DFT results

hydroxylated m-HfO2(-111) with terminal and bridging OH coverages of 2.3 and 2.3 nm⁻², C atom (in C2H6Al; bonded to 3 H and Al, and to Hf of the surface) of the adsorbed product of the step O-H* + AlMe3 → O-AlMe2* + CH4, at a coverage of 0.76/nm² by PBEsol ΔSCF on r²SCAN+rVV10 geometries (remark: its lab check passed, but had no case like this; the product may have lower forms) => EB(C 1s) (adsorbate-free surface E_vac = 0, calibrated to one experimental line) 288.72 eV
hydroxylated α-Al2O3(0001) (15.3 bridging OH/nm²), C atom (in a molecule with no bond to the surface; bonded to 3 H and O; one of 3 alike) of intact adsorbed SiPh(OMe)3, at a coverage of 0.73/nm² by HSE06 ΔSCF on r²SCAN+rVV10 geometries (remark: its lab check passed, but had no case like this) => EB(C 1s) (adsorbate-free surface E_vac = 0, calibrated to one experimental line) 291.56 eV